Computed values

Nb4Co4Si3Ge in P-43m by MACE-MPA-0 (machine-learned potential) → bulk modulus 197 GPa
Ca2Al2O5 in Ima2, Pd substituting for Ca, 6.25% Pd by DFT (r2SCAN) → net spin moment of the cell 2 μB, largest spin moment on one atom 1.306 μB
In4GaPAs4 in Cm by hybrid DFT (HSE06) → lattice constant a 13.99 Å, lattice constant b 4.228 Å, lattice constant c 10.37 Å, density 5.341 g/cm³, mean distance to the nearest neighbour 2.540 Å, β of the conventional cell 119.4 °
ZrTi4Fe5 in P4/mmm, no. 123 by DFT (r2SCAN) → energy of formation -0.2 eV/atom
Y5Co2Cu in Fmmm, neutral Cu vacancy, 32-atom cell, from the pure elements by DFT (PBEsol) (remark: doubtful: it relaxed to a cell whose proportions differ from the given one's by over 8%) → defect formation energy 1.2 eV
ZrS2 in R-3m, no. 166 by rVV10 → hole mass (harmonic mean over directions) 0.781 m_e
ZrPdSn in Pnma, no. 62, (100) slab, 13.0 Å film by HSE12s → calculated band gap 0.0 eV
In2Ga2PSb3 in P3m1, no. 156, neutral phosphorus self-interstitial, 32-atom cell by DFT (r2SCAN) → largest shift of a host atom 1.775 Å
YTe2, slab model of the (100) surface, about 11 Å thick, with Se for the outermost Te by BEEF-vdW → work function 5.8 eV
AgCuAu2Sn2 in Cmme, (110) surface, 10.6 Å film by vdW-DF-C09 (remark: doubtful: it includes the strain energy of another functional's geometry) → surface energy 1.1 J/m2
MgLaPt2Al2 in P-3m1, no. 164, cadmium atom occupying a magnesium lattice site, 1 in 6 by rMS-RPBEl (remark: doubtful: it includes the strain energy of another functional's geometry) → substitution energy 0.5 eV
Ni3Sb2As2 in P21/c, no. 14, (010) slab, 6.4 Å film by PBEsol+DMFT → calculated band gap 0.0 eV
YBiO3 in R-3, no. 148, (0001) slab, 9.8 Å film by WC → surface energy 0.9 J/m2
TiSnS4 in Imma, no. 74, (110) slab, 5.0 Å film by revTPSS → electron affinity 5.1 eV
ZrRhCuSi2 in I-4m2, no. 119, zinc atom occupying a copper lattice site, 1 in 5 by DFT (r2SCAN) → density of states within about 0.4 eV of the Fermi level 0.394 states/eV per atom
Sr2IrGa2 in C2/m, no. 12 by DFT (LDA) → density of states within about 0.2 eV of the Fermi level 0.608 states/eV per atom